Computed values

| crystal | symmetry | case | functional | remark | result |
|---|---|---|---|---|---|
| Ni6Si2B | #189 | r2SCAN structure | DFT-PBEsol | - | specific Sharvin conductance, (0001) plane 0.868 ×10¹⁵ S/m²; specific Sharvin conductance, (10-10) plane 0.535 ×10¹⁵ S/m²; specific Sharvin conductance, (11-20) plane 0.551 ×10¹⁵ S/m²; specific Sharvin conductance, (10-11) plane 0.799 ×10¹⁵ S/m² |
| gaseous GeCl2(OH2) | - | name: aquadichlorogermanium | ωB97M-V without VV10//ωB97X-D3(BJ) | not checked against measurements | static electronic polarizability (αxx + αyy + αzz)/3 10.5 Å³ |
| gas-phase reaction e + AsH(CF3) → As(CF3)⁺ + H + 2e with rearrangement of the fragment ion | - | - | PBE0-D3(BJ)//ωB97X-D3(BJ) | not checked against measurements | thermodynamic threshold energy at 0 K 11.50 eV |
| gas-phase reaction Ti(OtBu)4 + NH3 → Ti(NH2)(OtBu)3 + tBuOH | - | - | ωB97M-V//PBE0-D3(BJ) | not checked against measurements | enthalpy of reaction at 298 K 74.5 kJ/mol; reaction free energy at 298 K and 1 bar 61 kJ/mol; reaction free energy at 500 K and 1 bar 48 kJ/mol; reaction free energy at 700 K and 1 bar 35 kJ/mol |
| amorphous Ga-Zn-O with Ga:Zn = 1:5 | - | O atom (bonded to 1 Ga and 3 Zn; 3.67 Å from the defect) at an O vacancy (charge +2; the missing O was bonded to 4 Zn; nearest metals Zn at 2.4 Å, Zn at 2.5 Å, Zn at 2.5 Å, Zn at 2.7 Å and Zn at 3.6 Å) | LAK on r2SCAN geometries | such values missed their lab check; a learned potential made the glass | NQCC C_Q for ¹⁷O -2.46 MHz |
| unsupported 8-cation-layer ZrO2 (100) slab cleaved from the tetragonal P42/nmc phase | - | indexed on a 3.6 × 3.6 × 5.2 Å cell, with 1 × (O replaced by 2 F) on each face per 37 Å² cell | r2SCAN+rVV10 | not checked against measurements; it may have no barrier to the lower form; only metastable | average net cation charge from Bader analysis in cation layer 1 from the surface, mean of both surfaces 2.67 e; average net cation charge from Bader analysis in cation layer 2 from the surface, mean of both surfaces 2.69 e; average net cation charge from Bader analysis in cation layer 3 from the surface, mean of both surfaces 2.68 e; average net cation charge from Bader analysis in cation layer 4 from the surface, mean of both surfaces 2.69 e |
| intermediate in the Ir(SiH3)Cl2 + HCl channel of the gas-phase IrCl3 + SiH4 reaction | - | triplet, whose only reacting bonds are the old Ir-Cl and the new Ir-Si | r2SCAN-D4//ωB97X-D3(BJ) | not checked against measurements; strong spin-orbit coupling is left out | enthalpy at 298 K with respect to the infinitely separated reactants -112.4 kJ/mol |
| Pt3Ga | P4/mbm | r2SCAN structure | LAK + Boltzmann transport with a constant mean free path | not checked against measurements | transverse orbital magnetoresistance Δρ/ρ at Bλ = 100 T nm (averaged over three axes) 2.3 %; transverse orbital magnetoresistance Δρ/ρ at Bλ = 1000 T nm (averaged over three axes) 54 %; three-axis-averaged longitudinal orbital magnetoresistance at Bλ = 100 T·nm 1.2 %; three-axis-averaged longitudinal orbital magnetoresistance at Bλ = 1000 T·nm 22 % |
| clean W(110) | - | reaction Mo(CO)6 → Mo(CO)5* + CO* at a full inhibitor layer of thiophene (bound by thiophene → C4H4S*; 2.7 per nm²), 1.48 nm² cell | optB88-vdW//r2SCAN+rVV10 | not checked against measurements; other bonds change too | final-state energy with products adsorbed, relative to reactants at infinite separation -2.82 eV |
| cation-codoped polar orthorhombic Hf0.5Zr0.5O2 containing In (12.5% of cation sites) and Ta (12.5% of cation sites) | - | stress-free, one quasi-random Hf12Zr12In4Ta4O64 cell, single domain, axis 1 the long one and 3 along the polarization as counted from fluorite | DFT-HSE06 | not checked against measurements | C11 275 GPa; C22 388 GPa; C33 378 GPa; C23 124 GPa; C13 69 GPa; C12 109 GPa |
| clean Mo(110) | - | dicarbonyl(methylcyclopentadienyl)(nitrosyl)molybdenum adsorbed on a full inhibitor layer of (dimethylamino)trimethylsilane (bound by SiMe3(NMe2) → SiC5H14N* + ½ H2; 2.0 per nm²), less one molecule per cell,, 1.54 nm² cell | transition-state theory on optB88-vdW//r2SCAN+rVV10 | not checked against measurements; the adsorbed molecule has taken so much charge that it has all but reacted; with estimated vibrations | Arrhenius Ea for molecular desorption at 250 °C 6.27 eV; log10 k_des (k_des in s⁻¹) for desorption of the intact molecule at 150 °C -53.3; log10 k_des (k_des in s⁻¹) for desorption of the intact molecule at 250 °C -39.0; log10 k_des (k_des in s⁻¹) for desorption of the intact molecule at 350 °C -29.4 |
| the gas-phase dissociative ionization e⁻ + MoCl(OEt) → MoCl⁺ + OEt + 2 e⁻ | - | - | ωB97M-V//ωB97X-D3(BJ) | not checked against measurements; a structure keeps a stray imaginary mode | thermodynamic threshold energy at 0 K 11.50 eV |
| an isolated pair of neutral Br and Ag atoms | - | lowest electronic state found, classical scattering by the repulsive part of the potential, by centre-of-mass energy | scalar-relativistic Hartree-Fock | not checked against measurements | momentum-transfer cross section at 100 eV 4.64 Å²; momentum-transfer cross section at 300 eV 3.00 Å²; momentum-transfer cross section at 1000 eV 1.69 Å²; momentum-transfer cross section at 3000 eV 0.876 Å² |
| Ru | P63/mmc | In on Ru's site at the I2 stacking fault on (0001) | DFT-r2SCAN | this method missed its lab check; the reference site may not be converged | change in fault energy per 1% of sites, estimated for a dilute random solid solution -42.0 mJ/m² |
| baddeleyite-type HfO2 | - | interstitial Ta (Ta_{i}), net spin 1 μB at charge +4 and 0 μB at charge +3 | HISS | the spin is unsure; an unsure charge correction; such values missed their lab check | free-to-bound emission linewidth at 0 K (electron capture in charge state +4) 0.49 eV |
| the gas-phase dissociative ionization e⁻ + RhCp(C2H4)(CO) → RhCp(C2H4)⁺ + CO + 2 e⁻ | - | - | PBE0-D3(BJ)//ωB97X-D3(BJ) | not checked against measurements | thermodynamic threshold energy at 0 K 8.81 eV |